Computed values

| crystal | space group | system | method | remark | result |
|---|---|---|---|---|---|
| Th2CoGe2 | C2/m | (001) surface | r²SCAN | - | surface energy 0.99 J/m2 |
| NaLi2In4Rh5F30 | P-3 | - | r²SCAN | - | volume 12.6 Å³/atom |
| CsZr6C4Bi3 | R-3m | - | r²SCAN | the magnetic order is undecided | net moment 0.07 μB/atom |
| KTi2W2N5 | R-3m | - | r²SCAN | - | volume 10.7 Å³/atom |